DFT results

compound & space group & case & method & remark & result & experiment \\
\hline
tetragonal HfWO$_{5}$ & I4mm & - & DFT (PBE) & without LO-TO splitting & highest-frequency Γ mode without LO–TO splitting 1002 cm-1 & - \\
trigonal Pb$_{2}$SnI$_{6}$ & P-3m1 & - & r2SCAN+rVV10 & - & elastic stiffness c13 9.12 GPa; elastic stiffness c33 19.41 GPa; elastic stiffness c44 6.66 GPa; ν$_{H}$ 0.285 & - \\
orthorhombic LuHf$_{2}$Zr & Pmm2 & - & LDA (VWN) & - & DOS near E$_{F}$ (about ±0.2 eV) 0.785 states/eV per atom; mean Fermi speed 2.843 10⁵ m/s & - \\
cubic niobium & Im-3m & - & DFT (PBEsol) & - & bulk modulus 181 GPa & bulk modulus = 169 GPa (bcc) \\
tetragonal Fe$_{2}$Co$_{6}$NiSi$_{3}$ & I4/mmm & -2% uniaxial strain along [100] & MACE-MPA-0 (machine-learned potential) & - & total energy per atom referenced to zero strain 2.104 meV per atom; axial stress under uniaxial loading (tensile positive) -2.685 GPa & - \\
tetragonal PdCoSi$_{4}$ & P4/mmm & +1.5% biaxial strain in the (001) plane & PET-OMAD-S (machine-learned potential) & - & total energy per atom referenced to zero strain 2.817 meV per atom; ⟨σ$_{∥}$⟩ (tension positive) 2.147 GPa & - \\
cubic perovskite lead metastannate & Pm-3m & - & DFT (PBE) & - & heat of formation -1.2 eV atom⁻¹ & - \\
rhombohedral Li$_{2}$TaOsSe$_{6}$ & R3 & - & DFT (PBEsol) & - & average volume per atom 20 Å3/atom & - \\
Ge2Sb2Se5 & P-3m1 & - & WC & doubtful: it includes the strain energy of another functional's geometry & heat of formation -0.3 eV atom⁻¹ & - \\
rhombohedral ScLuS$_{3}$ & R-3c & - & DFT (PBE) & - & calculated energy band gap 1.6 eV & - \\
cubic RuAl$_{2}$Co & Fm-3m & at 10 GPa & DFT (PBE) & - & average volume per atom 12 Å3/atom & - \\
GeSc$_{2}$Se$_{4}$ & - & 2D sheet, +0.75% biaxial strain in its plane & HSE06 hybrid DFT & - & calculated E$_{g}$^dir 1.125 eV & - \\
periclase (magnesium oxide) & - & -1.2% biaxial strain in the (001) plane & DFT (PBE) & - & calculated E$_{g}$^dir 4.611 eV & unstrained MgO (cubic, Fm-3m): band gap = 7.5 eV \\
Si5C3 & Cm & - & rev-vdW-DF2 & - & DOS near E$_{F}$ (about ±0.2 eV) 0.107 states/eV per atom & - \\
tetragonal lanthanum aluminate & I4/mcm & +1% biaxial strain in the (001) plane & PBE0@PBE & - & calculated energy band gap 6.1 eV & unstrained LaAlO3 (amorphous): band gap = 5.6 eV \\
α-AgSbS2 & C2/c & -1.5% uniaxial strain along [001] & DFT (PBE) & - & total energy per atom referenced to zero strain 0.584 meV per atom; axial stress under uniaxial loading (tensile positive) -0.500 GPa & - \\